Simulation summary

Crystal; Symmetry; Case; Theory; Remark; Result
clean Ru(0001); -; inhibitor layer of trimethoxy(propyl)silane (bound by Si(nPr)(OMe)3 → SiC6H15O3* + ½ H2), 1.57 nm² cell, 0.6 molecules per nm²; r2SCAN+rVV10; -; work function 3.87 eV
molybdenum (Mo); Im-3m, no. 229; free-standing (110) nanofilm (thickness 2.9 nm), 13 atomic layers, with 7.1 N atoms/nm² adsorbed in an ordered layer on the top face; RPBE on rescaled r2SCAN geometries; this method missed its lab check on elements' work functions; work function (mean of the top and bottom faces) 4.86 eV
titanium disilicide (TiSi2); Fddd, no. 70; free-standing (001) nanofilm (thickness 1.07 nm), with a the shortest axis and c the longest, 5 atomic layers, with 5.1 N atoms/nm² adsorbed in an ordered layer on the top face; PBEsol on rescaled r2SCAN geometries; this method missed its lab check on elements' work functions; work function (mean of the top and bottom faces) 4.06 eV
BH(ads) on Ir(211); -; 1.09 nm² cell; rev-vdW-DF2; -; "work function (20.1 per nm²) 4.94 eV; mean Bader charge per adsorbate (20.1 per nm²) 0.24 e; work function (21.0 per nm²) 4.86 eV; mean Bader charge per adsorbate (21.0 per nm²) 0.23 e; work function (21.9 per nm²) 4.47 eV; mean Bader charge per adsorbate (21.9 per nm²) 0.23 e"